{"formula": "Al2 Ir1 Ni2 Pt1 Zr2", "sg": "#115", "xc": "r²SCAN", "absolute value of the nuclear quadrupole coupling constant of iridium [MHz]": 14.1, "highest nuclear quadrupole resonance frequency of iridium [MHz]": 7.69, "electric field gradient Vzz at Pt [×10²¹ V/m²]": -2.88, "EFG asymmetry (Pt)": 0.02, "EFG asymmetry (Al)": 0.06}
{"formula": "Mn2Ni5Al", "sg": "Fmmm", "xc": "r2SCAN with spin–orbit coupling", "Mn orbital moment for magnetization along the c axis [μ_B]": 0.013, "Al orbital moment for magnetization along the c axis [μ_B]": 0.002, "Mn orbital magnetic moment (spin quantization axis along b) [μ_B]": 0.014, "Al orbital magnetic moment (spin quantization axis along b) [μ_B]": 0.001}
{"formula": "PdPt3Au", "sg": "C2/m", "case": "197Au Mössbauer spectrum", "xc": "r²SCAN", "QS(Au) [mm/s]": -0.58, "electric field gradient Vzz at Au [×10²¹ V/m²]": -5.47, "EFG asymmetry (Au)": 0.14}
{"formula": "ScSbSe3", "sg": "R3m", "case": "Pm on Sb's site", "xc": "HSE", "remark": "4f levels left out", "(-4/-2) thermodynamic transition level above the valence band edge [eV]": 0.91, "(-4/-2) thermodynamic transition level below the conduction band edge [eV]": 0.32}